Calculated properties

- Pb2PtO6 [Pnnm], no spin: r²SCAN density 9.10 g/cm³, cohesive energy 3.97 eV/atom